crystal; symmetry; case; functional; result
MgCu4In; F-43m, No. 216; -; PET-OMat-S (machine-learned potential); mean atomic volume 14.6 Å³/atom
LaLuCu2O6; R32, No. 155; under an applied pressure of 12 GPa; MACE-MPA-0 (machine-learned potential); mean atomic volume 10.6 Å³/atom
β1-Cu3Al; -; +0.75% isotropic strain within the (110) plane; EAM (force field); "energy relative to the unstrained structure 1.303 meV/atom; average in-plane stress (tensile positive) 2.337 GPa"
CaTl2Se2O8; R-3m, No. 166; -; SOGGA; mean atomic volume 15.4 Å³/atom